DFT results

Calculations on potassium lithium zirconium fluoride (KLiZrF6) [P312] with r2SCAN+D3(BJ)-ATM (remark: doubtful) yield a hole effective mass mh* harmonically averaged over directions of 7.160 m_e. Calculations on magnesium silver gallium selenide (Mg2AgGaSe4) [I-42m] with GGA-PBEsol yield a hole effective mass mh* harmonically averaged over directions of 0.409 m_e, a G_VRH of 16.19 GPa, a VRH-averaged elastic modulus E of 44.07 GPa, a stiffness matrix element C11 of 67.49 GPa and a stiffness matrix element C12 of 48.04 GPa. Calculations on gallium aluminum phosphide (Ga4AlP5) [I-4m2] with r2SCAN meta-GGA yield a hole effective mass mh* harmonically averaged over directions of 0.255 m_e. Calculations on Ag2SbAlSe4 [I-4] with DFT-LDA yield a hole effective mass mh* harmonically averaged over directions of 0.511 m_e.